When Al8Ni4Mg [I4/mmm] is calculated with DFT-r2SCAN, the intraband plasma frequency is 4.57 eV, the Fermi velocity v_F (rms) is 5.67 ×10⁵ m/s, the product of electrical resistivity ρ and carrier mean free path λ is 14.7 ×10⁻¹⁶ Ω m², the lowest Drude plasma frequency is 4.08 eV, the largest intraband plasma frequency is 4.80 eV and the figure of merit ρλ along the optimal transport axis is 13.9 ×10⁻¹⁶ Ω m². We ran DFT-r2SCAN on Au2RhMg4 [R-3m] and found that its intraband plasma frequency is 5.31 eV, its Fermi velocity v_F (rms) is 7.36 ×10⁵ m/s, its product of electrical resistivity ρ and carrier mean free path λ is 13.3 ×10⁻¹⁶ Ω m², its lowest Drude plasma frequency is 4.53 eV, its largest intraband plasma frequency is 5.66 eV and its figure of merit ρλ along the optimal transport axis is 11.9 ×10⁻¹⁶ Ω m².